Calculated properties

We ran GGA-PBEsol on Sn2Si5C5 in No. 8 and found that its formation energy is 0.64 eV per atom.